## wurtzite GaN in P63mc, hexagonal, pair made of an As substitutional on N and a P substitutional on N, defect charge +2, C1 point symmetry
r2SCAN meta-GGA results
mean P–Ga distance (defect P to 3 Ga neighbours): 2.251 Å
net integrated spin magnetization: 0 μB